DFT results

With DFT-PBE, we obtain for a (111)-oriented film of LiZn (about 14 Å thick, with Pd for the outermost Li) a mean distance to the nearest neighbour of 2.531 Å, a height between the outermost atoms of 12.43 Å and a distance from a replaced site to the nearest atom of the rest of the film of 2.362 Å.